DFT results

Task: estimate the LDA+U result for Eu₂H₃Cl (P-3m1, No. 164) (ε_biax = +2.4% in the (0001) plane).
Answer: net magnetic moment μ 2.33 μB per atom

Q: What does PBEsol give for RhCo (Pm-3m)?
A: The net magnetic moment μ is 1.52 μB per atom.